HSE06 on r²SCAN geometries gives an In atom (with a share of the trapped electrons; neighbours O at 2.16, 2.16, 2.29 and 2.34 Å; nearest metal In at 3.08 Å; 2.77 Å from the defect) at interstitial H (charge -1; as a hydroxyl; nearest metals Zn at 2.3 Å, In at 2.5 Å, In at 2.7 Å, In at 2.8 Å and In at 2.9 Å) in amorphous In-Zn oxide (In:Zn = 2:1) (remark: such values missed their lab check, which had only other elements; a learned potential made the glass; it may ionize in a larger cell; metals trap two of the electrons, and in HSE06 such forms are almost never as stable as charge +1; the sign means little, as η is near 1) a ¹¹⁵In C_Q of 229 MHz and an electric-field-gradient (EFG) asymmetry η of 0.84.

r²SCAN with semicore states predicts that an In atom (bonded to 6 O at 2.03 to 2.33 Å) in amorphous In-Zn oxide (In:Zn = 5:1) (defect-free, quenched sample 7) (remark: such values missed their lab check, which had only other elements; a learned potential made the glass; the sign means little, as η is near 1) has a ¹¹⁵In C_Q of 229 MHz.

LAK on r²SCAN geometries gives an In atom (bonded to 5 O at 2.07 to 2.28 Å) in amorphous indium-gallium oxide (3:1 In:Ga) (defect-free, melt-quenched sample 6) (remark: such values missed their lab check, which had only other elements; a learned potential made the glass) a ¹¹⁵In C_Q of -266 MHz.

DFT (r2SCAN) gives an In atom (bonded to 6 O; 3.71 Å from the defect) at interstitial H (charge -1; as H on metal; nearest metals In at 1.9 Å, In at 1.9 Å, Ga at 2.3 Å, In at 3.2 Å and Ga at 3.3 Å) in amorphous indium-gallium oxide (2:1 In:Ga) (remark: such values missed their lab check, which had only other elements; a learned potential made the glass; usually not the lowest form at this charge) a ¹¹⁵In C_Q of -74 MHz and an electric-field-gradient (EFG) asymmetry η of 0.33.